r2SCAN molecular dynamics run on α-quartz SiO2(0001) with 9.7 geminal silanols per nm², then modified (OH replaced by F: 6.3 per nm²), recoil ejection of SiF2 from the surface, recoil: 17.77 eV to whole SiF2, direction: outward normal, Si-O bonds to surface: 2, depth of group's Si below highest atom: 1.28 Å, cell: 1.44 nm², temperature: 0 K, one trajectory (remark: may be off, as the trajectory didn't conserve energy well) finished: maximum restoring force on SiF2 = 9.43 eV/Å, SiF2 displacement along the outward normal at peak force = 1.28 Å, polar angle of the SiF2O flight direction upon escape from the surface = 37 deg, parallel kinetic energy E_∥ of SiF2O on clearing the surface = 0.21 eV, ro-vibrational KE of SiF2O upon detachment from the surface = 1.40 eV, kinetic energy of the substrate when the SiF2O group clears the surface = 5.55 eV